Simulation summary

Q: What does r²SCAN+rVV10 give for the reaction O-Ta(NMe2)4* → O-Ta(NMe2)2(NMeCH2)* + HNMe2 (hydrogen transfer between ligands; following O-H* + Ta(NMe2)5 → O-Ta(NMe2)4* + HNMe2; the grafted Ta is bonded to one O of the surface) on α-cristobalite SiO2(101) surface with 4.9 single silanol groups/nm² (in-plane supercell area of 1.63 nm²) (remark: not checked against measurements; a lower path may exist)?
A: The Ea is 1.59 eV and the reverse barrier from the adsorbed products is 0.75 eV.

Q: What does rev-vdW-DF2//r²SCAN+rVV10 give for the reaction I* + H* → HI(g) (recombinative desorption) at two bonded surface atoms (Si-I and Ge-H) on otherwise H-covered Si(110) (1.25 nm² cell) (remark: r2SCAN+rVV10 missed its lab check on barriers; the saddle may be that of another motion)?
A: The Ea is 2.19 eV, the reverse barrier from the adsorbed products is 0.04 eV and the overall barrier Eb (biggest climb from any state to a downstream state, up to and including desorption) is 2.46 eV.